TASK on r2SCAN geometries run on In2O3 (Ia-3) with Sb on 1.56% of the In sites (4.8×10²⁰ cm⁻³), periodic array of neutral dopants, site beside 6 O, at the undoped r2SCAN lattice, no spin-orbit coupling (remark: not checked against measurements; the Fermi level is uncertain) finished: Fermi level relative to the conduction band minimum = 1.085 eV
PBEsol ΔSCF on r2SCAN+rVV10 geometries run on hydroxylated wurtzite ZnO(0001) (5.6 bridging OH/nm²), surface O atom (bonded to H and Zn, and to Ti of the adsorbate; 0.7 Å above the adsorbate-free surface's top heavy atom) beside the adsorbed product of the step O-H* + Ti(OiPr)4 → O-Ti(OiPr)3* + iPrOH, coverage 0.92 per nm² (remark: its lab check passed, but had no case like this; the slab has an unscreened polarization field; the slab's own field lowers the top's lines by roughly 0.2 eV against the substrate's; the product may have lower forms) finished: binding energy E_b of the oxygen 1s level with respect to the vacuum level of the surface without adsorbates (calibrated to one measured line) = 534.00 eV, ΔE_B(O 1s) relative to the substrate line = 0.48 eV
G0W0 from r2SCAN + r2SCAN relaxation energies run on Al7BN8 (Cm), W_B center, an ordered alloy (remark: spin-orbit coupling matters here, and is left out; less sure for a partly filled d or f shell; an unsure finite-size correction; the host's gap may be too narrow; not converged with the cell's size; not checked against measurements) finished: (3+/2+) level relative to the valence band maximum = 1.73 eV
RPBE at r2SCAN's lattice run on bixbyite In2O3 (Ia-3), Zn_In-N_O associate, charge +4, C1 symmetry, local vibrational mode: the highest of 4 found about its light atoms (remark: its lab check passed, but had no case like this; the defect has a further local mode, which wasn't calculated) finished: harmonic vibrational frequency = 1277 1/cm
r2SCAN+rVV10 run on SnO2 in non-crystalline form, one H2O molecule, at one cell's lowest site, centred 2.27 Å from the nearest atom of the undisturbed glass, closest contact H to O 1.40 Å (remark: not checked against measurements; a learned potential made the glass; for the intact gas, which may also react with the glass) finished: ΔE_sol (free gas → dissolved state, negative if exothermic) = -0.71 eV, vibrational zero-point contribution to the solution energy E_sol = 0.11 eV
RPBE ΔSCF on r2SCAN+rVV10 geometries run on clean C54-TiSi2(001) slab, S atom (bonded to 2 O, and to Si of the surface) of intact adsorbed SO2, coverage 0.64 per nm² (remark: not checked against measurements; the thin slab distorts; the surface is metastable, as it has a lower form; at best metastable, as a reacted form is lower) finished: work-function-corrected S 2p3/2 binding energy shift vs. S with 2 bonded O neighbours in SO2 vapour (Φ of the adsorbate-free surface added) = -5.73 eV
r²SCAN run on Ru (Fm-3m), in uniaxial strain normal to (111), lateral lattice held (remark: run without spin, though a magnetic state lies lower at the highest stress) finished: volume change at 1.2% tensile strain = 1.2 %, volume change at 3% tensile strain = 3.0 %
r2SCAN-D4/SMD//B3LYP-D4 run on Ge–Ge bond oxidation in GeH(OH)2-GeH3 (a germanium cluster model) by H2SO5 in aqueous solution, 3 further explicit waters, etchant at 1 mol/L, its parts already together, an alternative to the lowest path found, multistep oxidation (remark: this method missed its lab check; ωB97M-V's barriers for Ge and SiGe are far above those from measured etch rates) finished: largest free energy barrier at 25 °C measured from the reactants or any preceding minimum = 48.4 kJ mol⁻¹
RPBE//rev-vdW-DF2 run on bond scission of adsorbed PH2 that gives PH* and H* on copper (111) (remark: not checked against measurements) finished: reaction energy relative to isolated adsorbed species, without coadsorbate interactions = 0.02 eV
r2SCAN+rVV10 run on a-La2O3/a-HfO2 interface with a nearby oxygen vacancy, 0.5 Å into the amorphous La2O3 from interface 1, total charge 0, reaction: the O vacancy + H2 → 2 H on its cations (remark: one path at one site in one model; the start was held apart, and is no minimum; the H2 is bound to the site; not checked against measurements) finished: initial-state energy on the reaction path, measured from the bare neutral site and isolated H2 = 0.15 eV
GGA-PBEsol run on Si(111), with one H on each top Si atom, band of the C-C stretch of CH3 bonded to C (mixed with the N-C stretch of CH2 bonded to C and N; the lower in wavenumber of 2 such; 3 modes per cell) at the reacting site after the step Si-H* + Hf(NEtMe)4 → Si-Hf(NEtMe)3* + HNEtMe, 1.2 nm² cell (remark: the product may have lower forms) finished: d_avg of the bonds involved in the stretching mode = 1.523 Å
HSE06 on r2SCAN geometries run on amorphous Ga-Zn-O with Ga:Zn = 2:1, H that isn't a hydroxyl's at an O vacancy holding one H (charge 0; with one electron trapped on metals) (remark: not checked against measurements; a learned potential made the glass; such forms are almost never the stable ones; some sites may ionize in a larger cell; some sites aren't minima in HSE06) finished: average isotropic ¹H HFCC for 26 sites = 52 MHz, lowest ¹H Fermi contact hyperfine coupling among 26 sites = 1.0 MHz, ¹H Fermi contact hyperfine coupling (highest of 26 sites) = 146 MHz, ¹H isotropic HFCC std. dev. (1σ, 26 sites) = 50 MHz, isotropic ¹H hyperfine constant averaged over the 3 sites coordinated by 1 Ga = 28 MHz, isotropic ¹H hyperfine constant averaged over the 9 sites coordinated by 2 Ga = 66 MHz